compound & symmetry & case & lab value & method & remark & result \\
\hline
CaNi₇O₁₂ & Im3̄, cubic & (110)-oriented surface & - & r2SCAN & - & surface energy 1.6 J/m² \\
rhombohedral Bi₂Te₃ & R3̄m, rhombohedral & - & density = 7.65 g/cm³ (tellurobismuthite), cohesive energy = 2.34 eV per atom (heats of formation) & r²SCAN+rVV10 & - & ρ 7.55 g/cm3; E_coh per atom 2.77 eV atom⁻¹ \\
In3SbTe3 & Cm & - & - & r²SCAN+rVV10 & - & theoretical electronic band gap 0.4 eV \\
Dy₂Pd₂Ge₃ & Cmcm, orthorhombic & (100)-oriented surface & - & r2SCAN & on (100), next to Dy and Pd & energy barrier for H₂ dissociation from the molecularly adsorbed state (r²SCAN) 0.14 eV; ETS(H₂ dissociation, r²SCAN) -0.04 eV; r²SCAN co-adsorption energy of adjacent H₂ fragments -0.25 eV \\
Y4As3S & I4/mmm & - & - & r2SCAN & 100% if the elements aren't told apart & percentage area of the main crystallographic form in the equilibrium habit 68 % \\
AlGeTe3 & P-31m & - & - & r²SCAN+D4 & - & shear modulus G 16 GPa; Young's modulus of elasticity 39 GPa \\
pyrochlore Cd₂Ta₂O₇ & - & - & - & HSE06 & - & theoretical minimum direct energy gap 4.10 eV \\
Ta₇B₄C₄ & Immm, orthorhombic & - & - & r2SCAN & - & ΔHf -0.8 eV atom⁻¹ \\
BaHfS3 & Pnma & (121) surface & - & r²SCAN+rVV10 & - & surface energy 0.8 J/m² \\
Ni2Te3O8 & C2/c & (111) surface & - & r²SCAN+U & - & E_ads(H₂O) on a metal or metalloid ion -0.93 eV; E_ads(NH₃) on a metal or metalloid ion -1.05 eV; E_ads(H₂O) − E_ads(NH₃) on a metal or metalloid ion 0.12 eV \\
CsLiZnTe₂ & I4̄m2, tetragonal & (001)-oriented surface & - & r²SCAN+rVV10 & may be polar & surface energy 0.8 J/m² \\
Ca₈AlCr₇F₄₀ & P1̄, triclinic & - & - & r²SCAN+U & - & bulk modulus K 76 GPa \\
W₄Mo & I4/m, tetragonal & (310)-oriented surface & - & r2SCAN & on (310), next to Mo and W & r²SCAN co-adsorption energy of adjacent H₂O fragments -1.93 eV \\
Zr2TcIn & P4/mmm & - & - & r²SCAN+rVV10 & - & ρ 8.32 g/cm3; decomposition energy (negative if stable) -8 meV per atom; E_coh per atom 5.78 eV atom⁻¹; N(EF) 0.26 per eV per atom \\
SrCa₃La₂Sb₂O₁₂ & P1, triclinic & (11̄0)-oriented surface & - & band alignment in G0W0 (on r²SCAN's bands) & from the mean of two faces 0.4 eV apart; a learned potential puts a cut that couldn't be used 0.18 J/m² lower & G0W0 ionization potential 6.63 eV; G0W0 electron affinity -0.04 eV; height of the G0W0 conduction band minimum above the proton reduction level at pH 7 4.06 eV; hole driving force for water oxidation (G0W0, pH 7) 1.37 eV; lower of the G0W0 driving forces for HER and OER on the most stable facet at pH 7 1.37 eV \\
β-Sr₂GeN₂ & - & neutral missing N atom (V_N) & - & r2SCAN & - & vacancy-induced Δμ_tot 0.00 μ_B \\